First-principles data

According to r2SCAN+rVV10, zinc antimonite (ZnSb2O4) (space group P42/mbc) has a ΔH_f of -1.5 eV/atom.

According to r2SCAN+rVV10, lithium barium hydride (LiBaH3) (space group Pm-3m) has an average volume per atom of 13 A^3/atom.